Simulation summary

formula & space group & case & theory & result \\
\hline
In3AlP3Sb & Pmm2 & +1% biaxial strain in the (100) plane & revTPSS & calculated band gap 0.45 eV \\
LiNaSe4SiZn & Pc & - & r2SCAN & mean distance from the Si site to its 4 nearest neighbours 2.284 Å \\
As2Ca2GePd4Si & Amm2 & - & HISS & calculated band gap 0.00 eV \\
AsCZr2 & P63/mmc & - & PBEsol & lowest optical phonon at the zone centre (negative if imaginary) 100.8 cm⁻¹; resistivity from phonons at 300 K (in the basal plane) 56.62 μΩ cm; resistivity from phonons at 300 K (along c) 59.45 μΩ cm; electron-phonon coupling constant λ 1.044; electrons' mean free path at 300 K 2.417 nm \\
Pb5S3Se2 & R-3m & -1.5% uniaxial strain along [0001] & BEEF-vdW & calculated smallest direct gap 0.612 eV \\
L21 Co2GaMn & - & under biaxial strain of +1% in the (111) plane & PET-OMat-S (machine-learned potential) & lowest optical phonon at the zone centre (negative if imaginary) 214.2 cm⁻¹ \\
Rb2CuAgZn2Se4 & C2/m & - & HSE06 & mean distance from Ag to its 2 nearest neighbours 2.494 Å; mean distance from Cu to its 2 nearest neighbours 2.278 Å \\
ZnHgS2 & Pmn21 & +0.75% biaxial strain in the (001) plane & HSE06 & longest distance from Zn to its first shell of neighbours 2.428 Å \\